a-In-Ga-O (cation ratio In:Ga = 3:1), In atom (bonded to 5 O; 3.56 Å from the defect) at interstitial H (charge +1; as a hydroxyl; nearest metals Ga at 2.5 Å, In at 2.5 Å, Ga at 2.7 Å, In at 2.7 Å and Ga at 3.0 Å); r2SCAN meta-GGA (remark: such values missed their lab check, which had only other elements; a learned potential made the glass; includes a lasting rearrangement of the glass; the sign means little, as η is near 1); nuclear quadrupole interaction constant C_Q(¹¹⁵In) -192 MHz; η (EFG) 0.93
a-In-Zn-O (cation ratio In:Zn = 5:1), In atom (bonded to 4 O at 2.03 to 2.15 Å), defect-free, quenched sample 7; HSE06 on r2SCAN geometries (remark: such values missed their lab check, which had only other elements; a learned potential made the glass); nuclear quadrupole interaction constant C_Q(¹¹⁵In) -257 MHz
amorphous In-Ga-Zn-O (In:Ga:Zn = 3:2:1), In atom (bonded to 6 O; 3.98 Å from the defect) at an O vacancy holding one H (charge +1; as H on metal; the missing O was bonded to 1 In, 1 Ga and 2 Zn; nearest metals Ga at 1.9 Å, Zn at 2.3 Å, In at 2.5 Å, Zn at 2.6 Å and Ga at 3.2 Å); HSE06 on r2SCAN geometries (remark: such values missed their lab check, which had only other elements; a learned potential made the glass; includes a lasting rearrangement of the glass; the sign means little, as η is near 1); nuclear quadrupole interaction constant C_Q(¹¹⁵In) 178 MHz